unsupported 6-cation-layer ZrO2 (-111) slab cleaved from the monoclinic P21/c phase, 2 H2O adsorbed on each surface per 44 Å² cell by r2SCAN on r2SCAN+rVV10 geometries (remark: not checked against measurements) → energy measured from the monoclinic (P21/c) bulk and a reservoir of free H2O at 0 K 46.7 meV per cation
freestanding HfO2 membrane with (010) faces and 2 cation layers, derived from the polar oIII polymorph (Pca2_1), polar along c, each face carrying 2 H2O per 26 Å² surface cell by PBEsol on r2SCAN+rVV10 geometries (remark: not checked against measurements) → energy measured from the monoclinic (P21/c) bulk and a reservoir of free H2O at 0 K -63.2 meV per cation, relative energy of the parent bulk polymorph, referenced to bulk monoclinic P21/c 60.0 meV per cation
unsupported 6-cation-layer Hf0.5Zr0.5O2 (100) slab cleaved from the monoclinic P21/c phase, layered Hf/Zr ordering, 1 adsorbed H2O per face, 27 Å² surface cell by r2SCAN+rVV10 (remark: not checked against measurements) → energy measured from the monoclinic (P21/c) bulk and a reservoir of free H2O at 0 K 259.6 meV per cation